Calculated properties

Compound & Symmetry & Functional & VB1–VB2 splitting [eV] \\
\hline
KTlBa$_{2}$F$_{8}$ & P2/m & r²SCAN & 0.28 \\
La$_{2}$Nb$_{3}$O$_{8}$S$_{2}$ & Pnnm & r²SCAN & 0.00 \\